At the DFT-r2SCAN level, orthorhombic AlAs₃Mn₃ (C222₁) shows a volume of 21 Å³/atom.
According to DFT-r2SCAN, tetragonal Mn₂O₆Ti (P4₂/mnm) has a volume of 10 Å³/atom.
According to HSE06+D3, monoclinic S₆SbScSn₂ (P2₁/c) has a volume of 22 Å³/atom.
At the r²SCAN+U level, monoclinic AgNiO₅Y₂ (C2/m) shows a volume of 14 Å³/atom.
At the r²SCAN+U level, monoclinic NaO₈V₄ (C2/m) shows a volume of 11 Å³/atom.
At the r²SCAN+U level, GaTi3O6 (Pmn21) shows a volume of 12 Å³/atom.
According to DFT-r2SCAN, tetragonal AlHfPt₄ (I4/mmm) has a volume of 15 Å³/atom.
According to r²SCAN+U+rVV10, TiTa2O6 (P42/mnm) has a volume of 12 Å³/atom.
At the r²SCAN+rVV10 level, Ag2SbXeF11 (C2/c) shows a volume of 15 Å³/atom.
At the DFT-r2SCAN level, tetragonal IrMn₄Rh (P4/mmm) shows a volume of 14 Å³/atom.
According to r²SCAN+rVV10, monoclinic AlBiPtSe₄ (P2₁/m) has a volume of 27 Å³/atom.
At the DFT-r2SCAN level, tetragonal La₂O₆RhY (P4/mcc) shows a volume of 14 Å³/atom.